| compound | case | method | remark | quadrupole coupling C_Q of ⁷¹Ga [MHz] |
|---|---|---|---|---|
| a-InGaZnO4 model prepared by cooling at 270 K/ps | Ga atom (bonded to 4 O; 2.98 Å from the defect) at an O vacancy (charge +2; the missing O was bonded to 1 In, 1 Ga and 1 Zn; nearest metals Zn at 2.1 Å, In at 2.5 Å, Ga at 3.0 Å, Ga at 3.1 Å and Ga at 3.5 Å) | HSE06 on r²SCAN geometries | such values missed their lab check; a learned potential made the glass | 15.8 |